Simulation summary

surface reaction CH3CCHC(CH)O(ads) + O(ads) → CH3CCHC(C)O(ads) + OH(ads) on Mo(321)
functional: harmonic transition-state theory on RPBE//rev-vdW-DF2
base-10 logarithm of the per-site forward rate constant in s⁻¹ at 200 °C and unit coverages: 1.3
base-10 logarithm of the per-site forward rate constant in s⁻¹ at 300 °C and unit coverages: 3.3
base-10 logarithm of the per-site forward rate constant in s⁻¹ at 400 °C and unit coverages: 4.8
log10 of the reverse reaction rate per site in s⁻¹ at unit coverages and 300 °C: 1.8

RuF* dissociation to Ru* and F* on Ru(0001) at a preadsorbed B coverage of 23.6 nm⁻², 1.02 nm² cell
functional: harmonic transition-state theory on RPBE//rev-vdW-DF2
remark: the layer has a lower arrangement that the search missed; the search may have missed a lower arrangement of the layer; only an estimate, as no saddle converged
log10 of the forward rate constant in s⁻¹ at 200 °C: 12.9
log10 of the forward rate constant in s⁻¹ at 300 °C: 12.8
log10 of the forward rate constant in s⁻¹ at 400 °C: 12.8